DFT results

According to GGA-PBEsol, Ga2NP (space group Pm) (-2% biaxial strain parallel to (100)) has a V/N of 15.1 Å3/atom.
According to r²SCAN, In5AlN6 (space group R3) has a V/N of 14.6 Å3/atom.
At the GGA-PBEsol level, AlBSb2 (space group P3m1) shows a V/N of 23.3 Å3/atom.
According to rVV10, HfTe2 (space group P63/mmc) has a V/N of 31.6 Å3/atom.